{"formula": "C9H9Br3", "sg": "#2", "xc": "r2SCAN+rVV10 shifted to the HSE06 gap", "long-wavelength refractive index": 1.85, "electronic dielectric constant": 3.42, "refractive index n (λ = 589 nm)": 1.90, "long-wavelength refractive-index anisotropy": 0.359, "Δn at 589 nm": 0.401, "Abbe number": 25}
{"formula": "CaMg2MoN4", "sg": "#31", "xc": "r2SCAN shifted to the HSE06 gap", "long-wavelength refractive index": 2.28, "electronic dielectric constant": 5.21, "refractive index n (λ = 589 nm)": 2.38, "long-wavelength refractive-index anisotropy": 0.012, "Δn at 589 nm": 0.013, "Abbe number": 18}
{"formula": "BaO3Te", "sg": "#62", "xc": "r2SCAN shifted to the HSE06 gap", "long-wavelength refractive index": 1.91, "electronic dielectric constant": 3.64, "refractive index n (λ = 589 nm)": 1.95, "long-wavelength refractive-index anisotropy": 0.083, "Δn at 589 nm": 0.093, "Abbe number": 29}
{"formula": "CuGa2ISe3", "sg": "#8", "xc": "r2SCAN+rVV10 shifted to the HSE06 gap", "long-wavelength refractive index": 2.63, "electronic dielectric constant": 6.92, "refractive index n (λ = 589 nm)": 2.97, "long-wavelength refractive-index anisotropy": 0.093, "Δn at 589 nm": 0.155, "absorption threshold for vertical transitions at α = 1 μm⁻¹ [eV]": 1.97}
{"formula": "NaPaS3", "sg": "#148", "xc": "r2SCAN+rVV10 shifted to the HSE06 gap", "long-wavelength refractive index": 2.34, "electronic dielectric constant": 5.48, "refractive index n (λ = 589 nm)": 2.51, "long-wavelength refractive-index anisotropy": 0.193, "Δn at 589 nm": 0.262, "Abbe number": 9.1}
{"formula": "Cl6CoKMn", "sg": "#1", "xc": "r2SCAN+U+rVV10 shifted to the HSE06 gap", "long-wavelength refractive index": 1.86, "electronic dielectric constant": 3.45, "refractive index n (λ = 589 nm)": 2.15, "long-wavelength refractive-index anisotropy": 0.251, "Δn at 589 nm": 0.803, "absorption threshold for vertical transitions at α = 1 μm⁻¹ [eV]": 2.13}
{"formula": "Ca2IrO6Zn", "sg": "#12", "xc": "r2SCAN shifted to the HSE06 gap", "long-wavelength refractive index": 2.56, "electronic dielectric constant": 6.54, "refractive index n (λ = 589 nm)": 3.31, "long-wavelength refractive-index anisotropy": 0.102, "Δn at 589 nm": 0.495, "absorption threshold for vertical transitions at α = 1 μm⁻¹ [eV]": 1.98}
{"formula": "Cl8K3Na3Pb", "sg": "#166", "xc": "r2SCAN+rVV10 shifted to the HSE06 gap", "long-wavelength refractive index": 1.67, "electronic dielectric constant": 2.79, "refractive index n (λ = 589 nm)": 1.70, "long-wavelength refractive-index anisotropy": 0.007, "Δn at 589 nm": 0.008, "Abbe number": 32}
{"formula": "Ca7CuO12Pt2", "sg": "#5", "xc": "r2SCAN shifted to the HSE06 gap", "long-wavelength refractive index": 2.03, "electronic dielectric constant": 4.13, "refractive index n (λ = 589 nm)": 2.08, "long-wavelength refractive-index anisotropy": 0.075, "Δn at 589 nm": 0.088, "Abbe number": 27}
{"formula": "MgO4Rb6", "sg": "#186", "xc": "r2SCAN shifted to the HSE06 gap", "long-wavelength refractive index": 1.77, "electronic dielectric constant": 3.14, "refractive index n (λ = 589 nm)": 1.83, "long-wavelength refractive-index anisotropy": 0.019, "Δn at 589 nm": 0.025, "absorption threshold for vertical transitions at α = 1 μm⁻¹ [eV]": 3.01}
{"formula": "Hf2LiNa3Se6", "sg": "#12", "xc": "r2SCAN shifted to the HSE06 gap", "long-wavelength refractive index": 2.54, "electronic dielectric constant": 6.48, "refractive index n (λ = 589 nm)": 2.82, "long-wavelength refractive-index anisotropy": 0.188, "Δn at 589 nm": 0.316, "absorption threshold for vertical transitions at α = 1 μm⁻¹ [eV]": 2.84}
{"formula": "AgCl6CsRu", "sg": "#5", "xc": "r2SCAN+rVV10 shifted to the HSE06 gap", "long-wavelength refractive index": 2.00, "electronic dielectric constant": 3.99, "long-wavelength refractive-index anisotropy": 0.273, "Δn at 589 nm": 1.662, "absorption threshold for vertical transitions at α = 1 μm⁻¹ [eV]": 1.61, "calculated E_onset − Eg [eV]": 0.07}